DFT results

crystal	space group	system	experiment	theory	remark	effective mass of electrons [m₀]
monoclinic Sc₂B₃N₅	C2, monoclinic	-	-	DFT (LDA)	doubtful	1.33
SnPb2SeTe2	P3m1	-	-	r²SCAN+rVV10	-	0.14
tetragonal ordered Mg₀.₅Zn₀.₅O	P4̄m2, tetragonal	under biaxial strain of -2.4% in the (110) plane, other dimensions fixed	-	DFT-r2SCAN	-	0.30
BaTiO3	Amm2	-	BaTiO3 (phase not stated): electron mass = 10 m_e (smallest effective mass, slightly oxygen-deficient)	DFT (LDA)	-	0.69
W3MoTe8	P-6m2	+3% biaxial strain in the (0001) plane	-	DFT (LDA)	-	0.73
cubic Sr₂HfGeO₆	Fm3̄m, cubic	-	-	revPBE	-	0.37
monoclinic SnWS₅ (tin tungsten sulfide)	C2, monoclinic	shear strain of +4.5% between the [010] and [100] directions	-	DFT-PBEsol	doubtful: the cells may differ in a second way, such as a distortion that only some of them made, so their differences needn't come from the stated change	0.65
WSSe	P-6m2	-	-	PBE+D3(BJ)	doubtful	0.44
K2Si2O5	I41/a	-1% biaxial strain in the (110) plane	-	PBE+D3	-	0.51
monoclinic RbAlPBr	Cc, monoclinic	under biaxial strain of +1.5% in the (100) plane, other dimensions fixed	-	vdW-DF-C09	-	0.28
tetragonal KLiHI	P4mm, tetragonal	under biaxial strain of +3% in the (100) plane, other dimensions fixed	-	PBE+D3(BJ)	-	0.61
rhombohedral CsKH₆SnO₆	R3, rhombohedral	+2% (0001) biaxial strain	-	GLLB-SC	-	0.52